Calculated properties

Q: What does RPBE give for Co [P63/mmc, #194] (in uniaxial strain normal to (11-20), lateral lattice held) (remark: past the first instability in PBEsol)?
A: The true stress σ at a tensile strain of 12% is 19.1 GPa, the true stress σ at a tensile strain of 12.8% is 19.2 GPa, the true stress σ at a tensile strain of 13.5% is 19.6 GPa, the true stress σ at a tensile strain of 14.2% is 19.9 GPa, the true stress σ at a tensile strain of 15% is 20.2 GPa and the true stress σ at a tensile strain of 18% is 21.6 GPa.